Computed values

Formula & Symmetry & Method & ρ [g cm⁻³] & E$_{compound}$ − E$_{competing}$ phases [meV/atom] & Cohesive energy [eV per atom] \\
\hline
AuCrS4 & P2/m & DFT-r2SCAN & 5.35 & 55 & 3.57 \\